## triclinic CuVO3F (space group P-1, No. 2)
r2SCAN+U results
zz component of the Cu electric-field-gradient tensor in its principal axis system: -17.7 ×10²¹ V/m²
copper electric field gradient (EFG) asymmetry parameter: 0.19
magnitude of the Cu quadrupole coupling constant: 94.1 MHz
highest zero-field quadrupole resonance frequency of the Cu nuclei: 47.4 MHz
zz component of the V electric-field-gradient tensor in its principal axis system: 4.50 ×10²¹ V/m²
vanadium electric field gradient (EFG) asymmetry parameter: 0.25

## monoclinic Tl3LaAc2Te6 (space group C2/m, No. 12)
r2SCAN+rVV10 results
zz component of the La electric-field-gradient tensor in its principal axis system: 0.67 ×10²¹ V/m²
lanthanum electric field gradient (EFG) asymmetry parameter: 0.57
magnitude of the La quadrupole coupling constant: 3.32 MHz
highest zero-field quadrupole resonance frequency of the La nuclei: 0.687 MHz
zz component of the Ac electric-field-gradient tensor in its principal axis system: 3.69 ×10²¹ V/m²
actinium electric field gradient (EFG) asymmetry parameter: 0.13

## monoclinic Cs3Dy2YS6 (space group C2/m, No. 12)
r2SCAN+rVV10 results
zz component of the Y electric-field-gradient tensor in its principal axis system: 2.38 ×10²¹ V/m²
yttrium electric field gradient (EFG) asymmetry parameter: 0.01

## monoclinic Pb3Br5Cl (space group C2/m, No. 12)
r2SCAN+rVV10 results
zz component of the Cl electric-field-gradient tensor in its principal axis system: -7.74 ×10²¹ V/m²
chlorine electric field gradient (EFG) asymmetry parameter: 0.52
magnitude of the Cl quadrupole coupling constant: 15.3 MHz
highest zero-field quadrupole resonance frequency of the Cl nuclei: 7.99 MHz

## Rb3Al2As3 (space group P21/m)
r2SCAN+rVV10 results
zz component of the Al electric-field-gradient tensor in its principal axis system: -1.79 ×10²¹ V/m²
aluminum electric field gradient (EFG) asymmetry parameter: 0.63
magnitude of the Al quadrupole coupling constant: 6.36 MHz
highest zero-field quadrupole resonance frequency of the Al nuclei: 1.79 MHz

## orthorhombic Sr4Ag3Al (space group Pmm2, No. 25)
r2SCAN meta-GGA results
zz component of the Al electric-field-gradient tensor in its principal axis system: 1.59 ×10²¹ V/m²
aluminum electric field gradient (EFG) asymmetry parameter: 0.60
magnitude of the Al quadrupole coupling constant: 5.65 MHz
highest zero-field quadrupole resonance frequency of the Al nuclei: 1.60 MHz

## BaCa2Au6 (space group Immm)
r2SCAN meta-GGA results
zz component of the Ba electric-field-gradient tensor in its principal axis system: 5.31 ×10²¹ V/m²
barium electric field gradient (EFG) asymmetry parameter: 0.94
magnitude of the Ba quadrupole coupling constant: 30.3 MHz
highest zero-field quadrupole resonance frequency of the Ba nuclei: 17.2 MHz
zz component of the Ca electric-field-gradient tensor in its principal axis system: 0.73 ×10²¹ V/m²
calcium electric field gradient (EFG) asymmetry parameter: 0.66

## NaAl(SO4)2 (space group C2/m)
r2SCAN meta-GGA results
zz component of the Na electric-field-gradient tensor in its principal axis system: -0.87 ×10²¹ V/m²
sodium electric field gradient (EFG) asymmetry parameter: 0.67
magnitude of the Na quadrupole coupling constant: 2.18 MHz
highest zero-field quadrupole resonance frequency of the Na nuclei: 1.17 MHz
zz component of the Al electric-field-gradient tensor in its principal axis system: -0.77 ×10²¹ V/m²
aluminum electric field gradient (EFG) asymmetry parameter: 0.76